Calculated properties

* subsurface O_i beneath Al/Rh-terminated RhAl(110), O adlayer at 10.6 at./nm² (8 at./cell), most weakly held atom buried at its energetically preferred site no more than 2.15 Å down, rest of the layer still on the surface: BEEF-vdW on rescaled rev-vdW-DF2 geometries (remark: the same calculation in rev-vdW-DF2 missed its lab check on pure metals; the layer reconstructs the surface, and other reconstructions may be lower; a whole plane shifted sideways, so it may depend on the slab's size; metastable, as a structure with another adatom moved lies lower) energy relative to adsorbed O 1.74 eV
* oxygen interstitial in the subsurface region of tetragonal WSi₂(112) (Si-terminated), O adlayer at 9.7 at./nm² (8 at./cell), most weakly held atom buried at its energetically preferred site 2.15–4.3 Å down, rest of the layer still on the surface: RPBE on rescaled rev-vdW-DF2 geometries (remark: the same calculation in rev-vdW-DF2 missed its lab check on pure metals; the layer reconstructs the surface, and other reconstructions may be lower) energy relative to adsorbed O 4.41 eV
* subsurface O_i in Rh(111), O adlayer at 5.3 at./nm² (3 at./cell), most weakly held atom buried at its energetically preferred site 2.15–4.3 Å down, rest of the layer still on the surface: r2SCAN+rVV10 on rescaled rev-vdW-DF2 geometries (remark: the same calculation in rev-vdW-DF2 missed its lab check on pure metals; the slab may have a lower magnetic state) energy relative to adsorbed O 3.01 eV
* subsurface O_i beneath Al/Ni-terminated NiAl(110), O adlayer at 10.0 at./nm² (7 at./cell), most weakly held atom buried at its energetically preferred site no more than 2.15 Å down, rest of the layer still on the surface: RPBE on rescaled rev-vdW-DF2 geometries (remark: the same calculation in rev-vdW-DF2 missed its lab check on pure metals) energy relative to adsorbed O 1.08 eV